Computed values

Crystal; Case; Method; Remark; Result
polar orthorhombic (Pca21) ZrO2 with Fe on 6.25% of the cation sites and compensating vacancies on 1.56% of the O sites; stress-free, one quasi-random Zr30Fe2O63 cell, single domain, axis 1 the long one and 3 along the polarization as counted from fluorite; DFT-LDA; not checked against measurements; "elastic constant C11 367 GPa; elastic constant C22 382 GPa; elastic constant C33 380 GPa; elastic constant C23 136 GPa; elastic constant C13 124 GPa; elastic constant C12 158 GPa"
wurtzite AlN with Cr on 4.17% of the cation sites; stress-free, one quasi-random Al46Cr2N48 cell, single domain; r2SCAN meta-GGA; not checked against measurements; "elastic constant C11 374 GPa; elastic constant C12 162 GPa; elastic constant C13 112 GPa; elastic constant C33 359 GPa; elastic constant C44 119 GPa"
AlN (wurtzite), La content 16.7% of cation sites; zero pressure, one Al40La8N48 SQS, single-domain state; r2SCAN+rVV10; not checked against measurements; "elastic constant C11 287 GPa; elastic constant C12 133 GPa; elastic constant C13 105 GPa; elastic constant C33 310 GPa; elastic constant C44 80 GPa"
(Mg, Ge)-codoped w-GaN with Mg on 8.33% and Ge on 8.33% of cation sites; zero pressure, one Ga40Mg4Ge4N48 SQS, single-domain state; HSE06 hybrid DFT; not checked against measurements; "elastic constant C11 350 GPa; elastic constant C12 128 GPa; elastic constant C13 95 GPa; elastic constant C33 372 GPa; elastic constant C44 96 GPa"
wurtzite GaN with Zn on 8.33% of the cation sites and Si on 8.33% of the cation sites; (0001) film at +2% biaxial strain, one quasi-random Ga40Zn4Si4N48 cell, single domain; DFT (PBEsol); not checked against measurements; "elastic constant C11 305 GPa; elastic constant C12 98 GPa; elastic constant C13 87 GPa; elastic constant C33 335 GPa; elastic constant C44 92 GPa"
wurtzite AlN with B on 25% of the cation sites, with the dopants filling adjacent basal planes in turn; stress-free, Al36B12N48 cell, single domain; DFT (PBEsol); not checked against measurements; "elastic constant C11 330 GPa; elastic constant C12 112 GPa; elastic constant C13 114 GPa; elastic constant C33 388 GPa; elastic constant C44 103 GPa"
GaN (wurtzite); (0001) film, +2% biaxial strain, single-domain; DFT (PBEsol); not checked against measurements; "elastic constant C11 310 GPa; elastic constant C12 98 GPa; elastic constant C13 84 GPa; elastic constant C33 343 GPa; elastic constant C44 94 GPa"
orthorhombic Pca2_1 ZrO2 with Y and Ce on 12.5% and 6.25% of the cation sites and compensating V_O on 3.12% of the O sites; no applied stress, random alloy modelled by one Zr26Y4Ce2O62 SQS, single-domain, axis convention: 1 the longest axis, 3 parallel to P on the fluorite-referenced branch; r2SCAN meta-GGA; "not checked against measurements; the polar phase is strongly distorted"; "elastic constant C11 317 GPa; elastic constant C22 378 GPa; elastic constant C33 368 GPa; elastic constant C23 123 GPa; elastic constant C13 95 GPa; elastic constant C12 117 GPa"
AlN (wurtzite), Sc content 16.7% of cation sites; (0001) monodomain film, in-plane biaxial strain +2%, a single quasi-random Al40Sc8N48 configuration; r2SCAN+rVV10; not checked against measurements; "elastic constant C11 327 GPa; elastic constant C12 127 GPa; elastic constant C13 121 GPa; elastic constant C33 232 GPa; elastic constant C44 122 GPa"
cation-deficient wurtzite ZnO with 2.08% of cation sites vacant to compensate Hf on 2.08% of cation sites; zero pressure, one Zn46HfO48 SQS, single-domain state; r2SCAN meta-GGA; not checked against measurements; "elastic constant C11 197 GPa; elastic constant C12 122 GPa; elastic constant C13 102 GPa; elastic constant C33 188 GPa; elastic constant C44 37 GPa"
wurtzite AlN with Zn on 6.25% of the cation sites and compensating vacancies on 2.08% of the N sites; stress-free, one quasi-random Al45Zn3N47 cell, single domain; HSE06 hybrid DFT; not checked against measurements; "elastic constant C11 373 GPa; elastic constant C12 135 GPa; elastic constant C13 107 GPa; elastic constant C33 349 GPa; elastic constant C44 111 GPa"
(Mg, W)-codoped w-AlN with Mg on 6.25% and W on 2.08% of cation sites; zero pressure, one Al44Mg3WN48 SQS, single-domain state; r2SCAN+rVV10; not checked against measurements; "elastic constant C11 382 GPa; elastic constant C12 138 GPa; elastic constant C13 108 GPa; elastic constant C33 336 GPa; elastic constant C44 115 GPa"
cation-deficient wurtzite Al0.75Sc0.25N with 4.17% of cation sites vacant to compensate Zr on 12.5% of cation sites; zero pressure, one Al28Sc12Zr6N48 SQS, single-domain state; r2SCAN+rVV10; not checked against measurements; "elastic constant C11 281 GPa; elastic constant C12 159 GPa; elastic constant C13 124 GPa; elastic constant C33 199 GPa; elastic constant C44 108 GPa"
manganese-doped ZrO2 in the polar Pca2_1 phase, Mn on 6.25% of cation sites with compensating V_O on 3.12% of O sites; no applied stress, random alloy modelled by one Zr30Mn2O62 SQS, single-domain, axis convention: 1 the longest axis, 3 parallel to P on the fluorite-referenced branch; HSE06 hybrid DFT; not checked against measurements; "elastic constant C11 319 GPa; elastic constant C22 370 GPa; elastic constant C33 378 GPa; elastic constant C23 126 GPa; elastic constant C13 97 GPa; elastic constant C12 123 GPa"
Al0.67Sc0.33N (wurtzite), Lu content 16.7% of cation sites; zero pressure, one Al24Sc16Lu8N48 SQS, single-domain state; r2SCAN meta-GGA; not checked against measurements; "elastic constant C11 269 GPa; elastic constant C12 149 GPa; elastic constant C13 133 GPa; elastic constant C33 160 GPa; elastic constant C44 101 GPa"
polar Pca2₁ ZrO2 with cation-site Gd and anion-site F fractions of 12.5% and 6.25% respectively; no applied stress, random alloy modelled by one Zr28Gd4O60F4 SQS, single-domain, axis convention: 1 the longest axis, 3 parallel to P on the fluorite-referenced branch; r2SCAN+rVV10; not checked against measurements; "elastic constant C11 350 GPa; elastic constant C22 362 GPa; elastic constant C33 355 GPa; elastic constant C23 127 GPa; elastic constant C13 112 GPa; elastic constant C12 140 GPa"
polar orthorhombic (Pca21) HfO2 with Ce on 12.5% of the cation sites, with the dopants clustered on neighbouring sites; stress-free, Hf28Ce4O64 cell, single domain, axis 1 the long one and 3 along the polarization as counted from fluorite; HSE06 hybrid DFT; not checked against measurements; "elastic constant C11 343 GPa; elastic constant C22 409 GPa; elastic constant C33 403 GPa; elastic constant C23 137 GPa; elastic constant C13 106 GPa; elastic constant C12 138 GPa"
cation-codoped polar orthorhombic ZrO2 containing Gd (12.5% of cation sites) and Ta (12.5% of cation sites); no applied stress, random alloy modelled by one Zr24Gd4Ta4O64 SQS, single-domain, axis convention: 1 the longest axis, 3 parallel to P on the fluorite-referenced branch; HSE06 hybrid DFT; not checked against measurements; "elastic constant C11 233 GPa; elastic constant C22 364 GPa; elastic constant C33 350 GPa; elastic constant C23 111 GPa; elastic constant C13 55 GPa; elastic constant C12 87 GPa"
vacancy-compensated Al-doped Pca2₁ ZrO2 (Al on 6.25% of cation sites, vacancies on 1.56% of O sites) with the dopants filling adjacent cation planes normal to b in turn; mechanically free, Zr30Al2O63 cell, monodomain, long axis as 1, polarization as 3, sign of P taken from the fluorite reference; HSE06 hybrid DFT; not checked against measurements; "elastic constant C11 278 GPa; elastic constant C22 390 GPa; elastic constant C33 391 GPa; elastic constant C23 129 GPa; elastic constant C13 79 GPa; elastic constant C12 114 GPa"
(Zn, Zr)-codoped w-AlN with Zn on 16.7% and Zr on 16.7% of cation sites; (0001) monodomain film, in-plane biaxial strain -1%, a single quasi-random Al32Zn8Zr8N48 configuration; DFT (PBEsol); not checked against measurements; "elastic constant C11 304 GPa; elastic constant C12 147 GPa; elastic constant C13 124 GPa; elastic constant C33 266 GPa; elastic constant C44 80 GPa"
wurtzite AlN with As on 4.17% of the anion sites; stress-free, Al48N46As2 cell, single domain; r2SCAN+rVV10; not checked against measurements; "elastic constant C11 383 GPa; elastic constant C12 136 GPa; elastic constant C13 99 GPa; elastic constant C33 376 GPa; elastic constant C44 114 GPa"
polar orthorhombic (Pca21) HfO2 with Ti on 12.5% of the cation sites; (111) film at +2% biaxial strain, one quasi-random Hf28Ti4O64 cell, single domain, axis 1 the long one and 3 along the polarization as counted from fluorite; r2SCAN meta-GGA; not checked against measurements; "elastic constant C11 105 GPa; elastic constant C22 345 GPa; elastic constant C33 330 GPa; elastic constant C23 82 GPa; elastic constant C13 -21 GPa; elastic constant C12 28 GPa"
w-AlN with 6.25% O on the anion sublattice and 2.08% compensating vacancies on the cation sublattice; (0001) film at +1% biaxial strain, Al47N45O3 cell, single domain; DFT-LDA; not checked against measurements; "elastic constant C11 362 GPa; elastic constant C12 124 GPa; elastic constant C13 109 GPa; elastic constant C33 321 GPa; elastic constant C44 115 GPa"
AlN (wurtzite), Sc content 33.3% of cation sites; (0001) monodomain film, in-plane biaxial strain -2%, a single quasi-random Al32Sc16N48 configuration; r2SCAN meta-GGA; not checked against measurements; "elastic constant C11 331 GPa; elastic constant C12 161 GPa; elastic constant C13 135 GPa; elastic constant C33 268 GPa; elastic constant C44 88 GPa"
lanthanum-doped Hf0.5Zr0.5O2 in the polar Pca2_1 phase, La on 6.25% of cation sites with compensating V_O on 1.56% of O sites; no applied stress, random alloy modelled by one Hf15Zr15La2O63 SQS, single-domain, axis convention: 1 the longest axis, 3 parallel to P on the fluorite-referenced branch; r2SCAN+rVV10; not checked against measurements; "elastic constant C11 357 GPa; elastic constant C22 364 GPa; elastic constant C33 364 GPa; elastic constant C23 124 GPa; elastic constant C13 111 GPa; elastic constant C12 139 GPa"
AlN (wurtzite), Gd content 16.7% of cation sites; (0001) monodomain film, in-plane biaxial strain +2%, a single quasi-random Al40Gd8N48 configuration; r2SCAN+rVV10; not checked against measurements; "elastic constant C11 289 GPa; elastic constant C12 116 GPa; elastic constant C13 109 GPa; elastic constant C33 269 GPa; elastic constant C44 101 GPa"
cation-codoped polar orthorhombic ZrO2 containing Al (6.25% of cation sites) and Ta (6.25% of cation sites); (001)-oriented film, ε = 0% (biaxial), one Zr28Al2Ta2O64 special quasirandom structure, monodomain, x1 along the long cell axis, x3 along P referenced to fluorite; r2SCAN+rVV10; not checked against measurements; "elastic constant C11 323 GPa; elastic constant C22 377 GPa; elastic constant C33 382 GPa; elastic constant C23 128 GPa; elastic constant C13 95 GPa; elastic constant C12 121 GPa"
Al0.67Sc0.33N (wurtzite), La content 16.7% of cation sites; (0001) monodomain film, in-plane biaxial strain +1%, a single quasi-random Al24Sc16La8N48 configuration; r2SCAN meta-GGA; not checked against measurements; "elastic constant C11 206 GPa; elastic constant C12 119 GPa; elastic constant C13 112 GPa; elastic constant C33 189 GPa; elastic constant C44 76 GPa"
yttrium-doped Hf0.5Zr0.5O2 in the polar Pca2_1 phase, Y on 6.25% of cation sites with compensating V_O on 1.56% of O sites; no applied stress, random alloy modelled by one Hf15Zr15Y2O63 SQS, single-domain, axis convention: 1 the longest axis, 3 parallel to P on the fluorite-referenced branch; r2SCAN+rVV10; not checked against measurements; "elastic constant C11 375 GPa; elastic constant C22 385 GPa; elastic constant C33 380 GPa; elastic constant C23 127 GPa; elastic constant C13 116 GPa; elastic constant C12 150 GPa"
strontium-doped HfO2 in the polar Pca2_1 phase, Sr on 6.25% of cation sites with compensating V_O on 3.12% of O sites; no applied stress, random alloy modelled by one Hf30Sr2O62 SQS, single-domain, axis convention: 1 the longest axis, 3 parallel to P on the fluorite-referenced branch; DFT-LDA; not checked against measurements; "elastic constant C11 383 GPa; elastic constant C22 361 GPa; elastic constant C33 363 GPa; elastic constant C23 124 GPa; elastic constant C13 127 GPa; elastic constant C12 154 GPa"
wurtzite AlN with B on 8.33% of the cation sites and Lu on 8.33% of the cation sites; stress-free, one quasi-random Al40B4Lu4N48 cell, single domain; r2SCAN meta-GGA; not checked against measurements; "elastic constant C11 357 GPa; elastic constant C12 133 GPa; elastic constant C13 119 GPa; elastic constant C33 340 GPa; elastic constant C44 109 GPa"
wurtzite AlN with 8.33% La on the cation sublattice, the La atoms filling neighboring basal planes in turn; unstrained single-domain Al44La4N48 supercell; r2SCAN meta-GGA; not checked against measurements; "elastic constant C11 337 GPa; elastic constant C12 127 GPa; elastic constant C13 106 GPa; elastic constant C33 324 GPa; elastic constant C44 86 GPa"